Calculated properties

Pb2InI5 (Fmmm), neutral Pb monovacancy (VPb) (site 2 of 2), 32-atom supercell, elemental reference states; r²SCAN (remark: doubtful: the cell's symmetry or starting geometry may have kept it from a lower structure); formation energy 2.9 eV
ordered Ga0.5Al0.5As0.875Sb0.125 (Cm), neutral Ga monovacancy (VGa) (site 2 of 4), 32-atom supercell, elemental reference states; r²SCAN; formation energy 3.1 eV
ordered PtSSe0.75Te0.25 (P3m1), neutral interstitial H (H_i), 36-atom supercell, elemental reference states; PET-MAD-S 1.6 (machine-learned potential) (remark: doubtful: it includes the strain energy of another functional's geometry); formation energy 0.4 eV
SnMn4Sb3 (P-6m2), neutral Mn monovacancy (VMn) (next to 2 Mn and 6 Sb), 32-atom supercell, elemental reference states; GGA-PBEsol; formation energy 0.2 eV
IrAsTe (P2_13), neutral As monovacancy (VAs), 48-atom supercell, elemental reference states; MACE-MPA-0 (machine-learned potential); formation energy 3.4 eV
Ni2PdCo (Cm), neutral antisite Co on the Pd sublattice (CoPd), 36-atom supercell, elemental reference states; SOGGA (remark: doubtful: it includes the strain energy of another functional's geometry); formation energy 0.1 eV
Ta2N (P-31m), neutral interstitial H (H_i), N-rich case, periodic cell with 27 atoms; r²SCAN; formation energy 0.3 eV
CdHg6ZnSe8 (P-42m), neutral Se-on-Hg antisite (site 3 of 3), 32-atom cell, from the pure elements; r²SCAN; formation energy 1.9 eV